[r2SCAN meta-GGA] YHfRh₂ intermetallic (P4/mmm, #123): resistivity–mean free path product along the worst axis = 11.2 ×10⁻¹⁶ Ω m²